DFT results

Formula; Symmetry; System; Theory; Remark; Result
Y2TaNbO8; C2; -; PBEsol; -; mean atomic volume 12.1 Å3/atom
Ag1 Cl6 Cs2 Pb1; I4/m; neutral vacancy on the Pb sublattice (VPb), 40-atom simulation cell; r2SCAN+rVV10; doubtful: the average over energy may be far from the value at the Fermi level itself, and can even change the other way; density of states within about 0.4 eV of the Fermi energy 0.176 states/eV per atom
I6 Ru1 Zr1; P31m; Y incorporated on the Zr sublattice (YZr), 1 out of 6; rVV10; -; "net μ_spin per cell 1 μB; max. atomic spin moment ms 0.218 μB"
CaLa2Zn; P4/mmm; neutral Zn vacancy, 32-atom cell; rev-vdW-DF2; -; density of states within about 0.4 eV of the Fermi energy 1.237 states/eV per atom